Computed values

Crystal; Theory; Remark; Minimum energy thermochemically required for the reaction at 0 K [eV]
the gas-phase dissociative ionization e⁻ + AlCl(OSiMe3) → Al(OSiMe3)⁺ + Cl + 2 e⁻; PBE0-D3(BJ)//ωB97X-D3(BJ); not checked against measurements; 11.53